- TbPt2Si2 (space group I4/mmm): DFT-r2SCAN average Bader volume per Tb atom 16.2 Å^3, average Bader volume per Pt atom 21.4 Å^3, average Bader volume per Si atom 13.3 Å^3
- Ca4Ir7As6 (space group Im-3m): DFT-r2SCAN bulk elastic modulus 145 GPa
- Mn5Ga2B2 (space group Cmce): DFT-r2SCAN mean net atomic charge of Mn from Bader analysis 0.48 e, mean net atomic charge of Ga from Bader analysis -0.27 e, mean net atomic charge of B from Bader analysis -0.93 e
- CsFePaN3 (space group P21/m): DFT-r2SCAN absolute local spin moment on Fe including SOC 2.21 Bohr magnetons
- ordered Mg0.5Hg0.5S (space group Cm): DFT-r2SCAN energy above the convex hull 61 meV per atom, E_coh per atom 2.92 eV/atom, density 5.41 g/cc, energy of formation including the spin-orbit interaction -0.904 eV/atom
- BaEuCu2Se2F2 (space group P4mm): DFT-HSE06 theoretical band gap Eg 2.2 eV
- V6O5F19 (space group P1): r²SCAN+U+rVV10 mean net atomic charge of V from Bader analysis 2.48 e, mean net atomic charge of O from Bader analysis -0.74 e, mean net atomic charge of F from Bader analysis -0.59 e
- perovskite-type ErRh3B: DFT-r2SCAN imaginary part of the interband dielectric function at 3 eV 14, imaginary part of the interband dielectric function at 5 eV 10
- TiVCP (space group P63mc): DFT-r2SCAN Vzz(Ti) 0.72 ×10²¹ V/m², asymmetry parameter of the electric field gradient at Ti 0.00, magnitude of the Ti quadrupole coupling constant 4.28 MHz, highest Ti NQR frequency 0.916 MHz, Vzz(V) -1.67 ×10²¹ V/m², asymmetry parameter of the electric field gradient at V 0.00
- C8H10N2 (space group P21/c): r²SCAN+rVV10 conduction-band density-of-states effective mass 4.4 mₑ, effective conduction band density of states (300 K) 2.3e+20 per cm³, splitting between the lowest and second-lowest conduction bands 0.00 eV, effective hole mass 1.8 mₑ, hole density-of-states effective mass 2.0 mₑ, Nv at 300 K 7e+19 per cm³
- InCrTe4 (space group C2/m): r²SCAN+rVV10 intraband plasma frequency 2.75 eV, rms electron group velocity at EF 3.91 ×10⁵ m/s, bulk resistivity × electron mean free path 27.5 ×10⁻¹⁶ Ω m², lowest free-carrier plasma energy 2.54 eV, plasma frequency along the direction where it is highest 2.88 eV, ρ0λ along the best axis 24.9 ×10⁻¹⁶ Ω m²
- C18H28N2O2 (space group P-1): r²SCAN+rVV10 electron occupation of the 2p subshell per nitrogen atom 3.4, barycentre of the filled part of the N 2p band referenced to the valence band edge Ev -4.72 eV
- ThFeAsN (space group P4/nmm): DFT-r2SCAN conduction-band density-of-states effective mass 0.90 mₑ, effective conduction band density of states (300 K) 2.1e+19 per cm³, energy offset of the next same-spin conduction band 0.29 eV, effective hole mass 0.67 mₑ, hole density-of-states effective mass 1.5 mₑ, Nv at 300 K 4.6e+19 per cm³
- Sc4V2In3N3 (space group C2/c): DFT-r2SCAN DOS at the Fermi level 0.35 per eV per atom
- Ni2RhPt8 (space group P-1): DFT-r2SCAN Fermi-level DOS projected onto Ni 3d orbitals (per eV per Ni atom) 0.98, Fermi-level DOS projected onto Rh 4d orbitals (per eV per Rh atom) 1.59, Fermi-level DOS projected onto Pt 5d orbitals (per eV per Pt atom) 0.98
- thallium hafnium chloride (space group Fm-3m): r²SCAN+rVV10 electron occupation of the 6s subshell per thallium atom 2.0, barycentre of the filled part of the Tl 6s band referenced to the valence band edge Ev -2.53 eV, electron occupation of the 6p subshell per thallium atom 0.6, electron occupation of the 5d subshell per hafnium atom 2.4, electron occupation of the 3p subshell per chlorine atom 5.4, barycentre of the filled part of the Cl 3p band referenced to the valence band edge Ev -1.42 eV